Computed values

HfZrO4 (Cmmm) was studied in DFT (PBE), where its relative energy E_rel (reference: Pban structure) equals -11.37 meV/atom.